{"compound": "C14 TaCr2", "experiment": "a = 4.932, c = 8.082 Å (MgZn2 type (C14), quenched samples, X-ray diffraction), density = 11.2 g/cm³ (C14)", "method": "DFT-PBEsol", "unit-cell parameter a [Å]": 4.839, "c [Å]": 7.965, "crystal density [g/cc]": 11.72, "average distance from each atom to its closest neighbor [Å]": 2.535, "shortest interatomic distance [Å]": 2.372}
{"compound": "HfTaNb2N4", "space_group": "P3m1, #156", "system": "S-for-N substitution (SN) (next to 3 Hf and 3 Nb), sublattice concentration 1/16", "method": "DFT-PBEsol", "unit-cell parameter a [Å]": 3.009, "c [Å]": 11.16, "average distance from the impurity site to the 6 nearest atoms [Å]": 2.348, "change in cell volume per atom [%]": 2.916}
{"compound": "W", "system": "(001) film, ~8 Å thick", "method": "DFT-PBEsol", "unit-cell parameter a [Å]": 5.036, "cell parameter along the b axis [Å]": 5.036, "average distance from each atom to its closest neighbor [Å]": 2.514, "thickness excluding van der Waals radii [Å]": 7.228}
{"compound": "CdHg2Te3", "space_group": "P3m1, #156", "system": "As-for-Te substitution (AsTe) (next to 4 Hg), sublattice concentration 1/12", "method": "DFT-r2SCAN", "unit-cell parameter a [Å]": 4.602, "c [Å]": 11.33, "average distance from the impurity site to the 4 nearest atoms [Å]": 2.580, "change in cell volume per atom [%]": -2.302}
{"compound": "CaF2", "system": "(010) film, ~8 Å thick", "method": "DFT-PBE", "unit-cell parameter a [Å]": 3.539, "cell parameter along the b axis [Å]": 5.982, "average distance from each atom to its closest neighbor [Å]": 2.242, "thickness excluding van der Waals radii [Å]": 7.022}
{"compound": "ordered Ba0.5Ca0.5Al4", "space_group": "Cmmm, #65", "system": "Cs-for-Ba substitution (CsBa), sublattice concentration 1/4", "method": "DFT-PBE", "unit-cell parameter a [Å]": 6.307, "cell parameter along the b axis [Å]": 11.38, "c [Å]": 6.307, "average distance from the impurity site to the 16 nearest atoms [Å]": 3.534, "change in cell volume per atom [%]": 0.606}
{"compound": "BiPO5", "space_group": "Cc", "system": "Ge substituting for Bi, 1 in 6", "method": "DFT-PBE", "unit-cell parameter a [Å]": 5.190, "cell parameter along the b axis [Å]": 17.89, "c [Å]": 4.525, "average distance from the impurity site to the 6 nearest atoms [Å]": 2.326, "change in cell volume per atom [%]": -1.418}
{"compound": "KRbSn2O3", "space_group": "R-3m, #166", "method": "DFT-PBEsol", "unit-cell parameter a [Å]": 6.048, "c [Å]": 14.65}